Calculated properties

- C6H18Cl4N2Pd (space group P-1): r²SCAN+rVV10 effective electron mass at 7° to the [11̄0] direction 1.1 m_e, effective electron mass at 15° to the [110] direction 2.6 m_e, electron effective mass at 2° from c* 22 m_e
- Pr(HCO₂)₃ (praseodymium formate) (space group #160): DFT-r2SCAN in-plane (ab) electron effective mass 1.3 m_e, c-axis electron effective mass 1.6 m_e
- Li3CrV4O8 (space group C2/m): r²SCAN+U conduction-band effective mass 27° off the bc-plane normal 0.36 m_e, electron effective mass along the b axis 0.85 m_e, effective electron mass at 8° to the [101̄] direction 1.2 m_e
- La₂Si₃O₉ (space group #176): DFT-r2SCAN in-plane (ab) electron effective mass 6.8 m_e, c-axis electron effective mass 2.2 m_e
- Cs₃Tl₃PbCl₈ (space group #166): r²SCAN+rVV10 in-plane (ab) electron effective mass 0.48 m_e, c-axis electron effective mass 1.0 m_e
- Cs3KCo2Br8 (space group P-3m1): r²SCAN+U+rVV10 in-plane (ab) electron effective mass 23 m_e, c-axis electron effective mass 27 m_e
- C₁₇H₁₄O₃S (space group #2): r²SCAN+rVV10 conduction-band effective mass 12° off the bc-plane normal 9.6 m_e, effective electron mass at 11° to the [011̄] direction 15 m_e, effective electron mass at 12° to the [011] direction 17 m_e
- C₂₀H₂₂F₄I₂N₄O₂ (space group #2): r²SCAN+rVV10 effective mass of electrons at an angle of 2° to the crystallographic a axis 1.9 m_e, electron effective mass at 3° from the normal to the ac plane 4.0 m_e, electron effective mass at 3° from c* 37 m_e
- Rb₃CaMg₂Br₉ (space group #164): r²SCAN+rVV10 in-plane (ab) electron effective mass 0.33 m_e, c-axis electron effective mass 0.38 m_e
- Cd2Ge2AsP3 (space group C2): DFT-r2SCAN conduction-band effective mass 8° off the bc-plane normal 0.081 m_e, electron effective mass along the b axis 0.095 m_e, m_e* (8° from [001]) 0.099 m_e
- Ca₃Er₂PuN₆ (space group #12): DFT-r2SCAN electron effective mass along the b axis 4.4 m_e, electron effective mass at 4° from c* 5.6 m_e, effective mass of electrons at an angle of 4° to the crystallographic a axis 10 m_e
- GdErO₂Br₂ (space group #99): r²SCAN+rVV10 in-plane (ab) electron effective mass 40 m_e